According to HSE06, InB₃As₂Sb₂ (C2) has a volume of 18.9 Å³/atom.